First-principles data

We ran r2SCAN meta-GGA on a free-standing [111] nanowire (d = 0.96 nm) of OsAl [Pm-3m, cubic] (28 atoms per repeat, as Al14Os14, 300 K, current along the wire, by projection on atomic spheres) (remark: magnetic here, unlike the bulk, perhaps spuriously; functionals differ widely on its moments) and found that its share of the ballistic conductance (on the undercoordinated atoms) is 76.0 %. We ran r2SCAN meta-GGA on a free-standing 2.97 nm thick (111) film of OsSi [Pm-3m] (35 atomic layers, both faces Si-terminated, 300 K, current along [10-1], by projection on atomic spheres) and found that its share of the ballistic conductance (layer 13 from the top, Si) is 1.1 %, its share of the ballistic conductance (layer 14 from the top, Os) is 3.5 %, its share of the ballistic conductance (layer 15 from the top, Si) is 1.1 %, its share of the ballistic conductance (layer 16 from the top, Os) is 3.6 %, its share of the ballistic conductance (layer 17 from the top, Si) is 1.1 % and its share of the ballistic conductance (layer 18 from the top, Os) is 3.7 %. When a free-standing [100] nanowire (d = 0.98 nm) of PtSi [Pnma, orthorhombic] (28 atoms per repeat, as Pt14Si14, 300 K, current along the wire, by projection on atomic spheres) is calculated with r2SCAN meta-GGA (remark: partly reconstructed from the ideal cut), the share of the ballistic conductance (on the undercoordinated atoms) is 80.0 %. When an unsupported (110) film with a thickness of 5.08 nm, made of IrAl [Pm-3m, cubic] (24 atomic layers, 300 K, current along [001], by projection on atomic spheres) is calculated with r2SCAN meta-GGA, the share of the ballistic conductance (layer 1 from the top, Al/Ir) is 9.5 %, the share of the ballistic conductance (layer 2 from the top, Al/Ir) is 6.3 %, the share of the ballistic conductance (layer 3 from the top, Al/Ir) is 4.4 %, the share of the ballistic conductance (layer 4 from the top, Al/Ir) is 3.3 %, the share of the ballistic conductance (layer 5 from the top, Al/Ir) is 3.2 % and the share of the ballistic conductance (layer 6 from the top, Al/Ir) is 3.3 %. We ran r2SCAN meta-GGA on a free-standing 1.75 nm thick (100) film of CoSi [P213] (32 atomic layers, both faces Co/Si-terminated and cut 0.87 Å above the next Co/Si layer, with 5.2 O atoms/nm² adsorbed in an ordered layer on the top face, 300 K, current along the more conductive in-plane <100> axis, by projection on atomic spheres) (remark: magnetic here, unlike the bulk, perhaps spuriously) and found that its share of the ballistic conductance (layer 6 from the top, Si) is 0.3 %, its share of the ballistic conductance (layer 7 from the top, Si) is 0.3 %, its share of the ballistic conductance (layer 8 from the top, Co) is 6.1 %, its share of the ballistic conductance (layer 9 from the top, Co) is 5.3 %, its share of the ballistic conductance (layer 10 from the top, Si) is 0.3 % and its share of the ballistic conductance (layer 11 from the top, Si) is 0.3 %. We ran r2SCAN meta-GGA on a free-standing [100] nanowire (d = 1.52 nm) of ScAl [Pm-3m, cubic] (32 atoms per repeat, as Al16Sc16, 300 K, current along the wire, by projection on atomic spheres) (remark: magnetic here, unlike the bulk, perhaps spuriously) and found that its share of the ballistic conductance (on the undercoordinated atoms) is 67.0 %. We ran r2SCAN meta-GGA on an unsupported (001) film with a thickness of 1.88 nm, made of IrSi [Pnma, orthorhombic] (24 atomic layers, both faces Si-terminated and cut 0.89 Å above the next Ir layer, 300 K, current along [010], by projection on atomic spheres) and found that its share of the ballistic conductance (layer 1 from the top, Si) is 1.9 %, its share of the ballistic conductance (layer 2 from the top, Ir) is 6.3 %, its share of the ballistic conductance (layer 3 from the top, Ir) is 11.7 %, its share of the ballistic conductance (layer 4 from the top, Si) is 1.0 %, its share of the ballistic conductance (layer 5 from the top, Si) is 0.8 % and its share of the ballistic conductance (layer 6 from the top, Ir) is 6.0 %.